First-principles data

Interstitial Mo in baddeleyite-type hafnium dioxide (overall spin moment 1 μB when the defect charge is -3, 0 μB when it is -4) was studied in HISS (remark: one charge is never the lowest (negative U); this method missed its lab check), where its E(-3/-4) - E_VBM equals 6.38 eV and its E_CBM - E(-3/-4) equals 0.20 eV.
Within DD-r2SCAN, an O dopant on a C site in 3C-carborundum (charge-state-specific ground-state geometry) (remark: not checked against measurements) is found to have an E(+2/+1) - E_VBM of 2.20 eV, a pressure coefficient of the (+2/+1) transition level relative to the valence band maximum of 4 meV/GPa and a linear pressure coefficient of E_CBM − ε(+2/+1) of -5 meV/GPa.